{"compound": "ClFSn", "space_group": "P4/nmm, #129", "system": "lattice fixed to that of PbFCl", "method": "HSE06", "computed VBM–CBM gap [eV]": 3.4}
{"compound": "SRO", "space_group": "Imma, #74", "method": "SCAN", "average DOS within approximately ±0.2 eV of the Fermi level [states/eV per atom]": 1.079, "largest atomic spin magnetic moment [μB]": 0.000, "expt.": "SrRuO3 (perovskite, Pnma): ordered moment = 1.4 μB (for Ru, neutron diffraction)"}
{"compound": "Ge2HfN4", "space_group": "R3m, #160", "method": "r2SCAN", "computed minimum direct band gap [eV]": 1.131}
{"compound": "ordered Sc0.6In0.4N", "space_group": "R-3m, #166", "system": "-1.5% (0001) biaxial strain", "method": "PBE", "cell volume per atom [Å³ per atom]": 12}
{"compound": "AgCuAl", "space_group": "I4mm", "method": "PBE", "cell volume per atom [Å³ per atom]": 15}
{"compound": "GeHfO6Zn2", "space_group": "R3, #146", "system": "at a pressure of 4 GPa", "method": "PBEsol", "cell volume per atom [Å³ per atom]": 10}
{"compound": "CuInO4Si", "space_group": "I2_12_12_1, #24", "system": "at a pressure of 3 GPa", "method": "rev-vdW-DF2", "average DOS within approximately ±0.4 eV of the Fermi level [states/eV per atom]": 0.386}
{"compound": "ordered In0.5Ga0.5BN2", "space_group": "Amm2, #38", "method": "LDA", "computed VBM–CBM gap [eV]": 2.0}